Computed values

crystal, space group, functional, result, measured
V3AuC2, P2/m, r2SCAN meta-GGA, density 9.12 g/cm³; energy above competing phases 41 meV/atom; cohesive energy 5.94 eV/atom; states at Fermi level 0.62 per eV per atom, -
orthorhombic HfGdO2N(001) surface, Pnma, r2SCAN meta-GGA, ionization energy 4.92 eV, -
monoclinic FeMn2N3, C2/c, r2SCAN meta-GGA, largest atomic moment 3.30 μB; magnetisation 0.00 T; lead of parallel spins over the best other order -259 meV per magnetic atom, -
wurtzite zinc monoxide, -, DD-r2SCANH with spin-orbit coupling, calculated band gap 3.29 eV, band gap 3.37 eV (wurtzite)